Computed values

With rVV10, we obtain for a free-standing 2D crystal of CuSO4 (P21/m, no. 11) (3 ML) (remark: not the ground state) a magnetic moment of 0.17 μB per atom.
With v2-sregTM, we obtain for the (0001) surface plane of Fe4Co3 (R-3m, no. 166) (d_slab = 5.7 Å) a magnetic moment of 2.41 μB per atom.
With r2SCAN+rVV10, we obtain for a free-standing 2D crystal of Ca2FeO3Br (P4/nmm, no. 129) (2 ML) (remark: not the ground state) a magnetic moment of 0.67 μB per atom.
Calculations on the (10-10) surface plane of GdPdSb (P63mc, no. 186) (d_slab = 7.9 Å) with PBEsol yield a magnetic moment of 2.34 μB per atom.
With HSE06, we obtain for the (100) surface plane of CoPt4Ni4 (I4/mmm, no. 139) (d_slab = 4.0 Å) a magnetic moment of 1.00 μB per atom.
Calculations on cubic CoO (Fm-3m, no. 225) with AM05 yield a magnetic moment of 1.43 μB per atom.
With HSE06+D3(BJ), we obtain for CuV2F12 (P-1) a magnetic moment of 0.07 μB per atom.
With r2SCAN, we obtain for the (100) surface plane of URh2Ge2 (P4/nmm, no. 129) (d_slab = 8.3 Å) (remark: not the ground state) a magnetic moment of 0.43 μB per atom.
Calculations on a (110)-oriented slab of V2MoMn (roughly 8 Å in thickness, outermost Mn sites occupied by Fe) with PBEsol yield a magnetic moment of 0.10 μB per atom.
With PBEsol, we obtain for the (10-10) surface plane of Sc2Co3Al (P63/mmc, no. 194) (d_slab = 4.3 Å) a magnetic moment of 0.38 μB per atom.
Calculations on DyMoB4 (Pbam, no. 55) with HSE06 yield a magnetic moment of 0.83 μB per atom.
With r2SCAN, we obtain for the (11-20) surface of BaScIrO6 (P312) (5.3 Å film) a magnetic moment of 0.00 μB per atom.